Calculated properties

We ran r2SCAN on the Ti-S pair (Ti on Ru's site and S on Ru's site) in hexagonal elemental ruthenium (Ru) [P6_3/mmc] (96-site cell, d_pair = 3.75 Å, site-to-site distance 4.27 Å, 3 host neighbors in common) and found that its shortest S-Ru interatomic distance is 2.29 Å and its off-center displacement of S is 0.52 Å.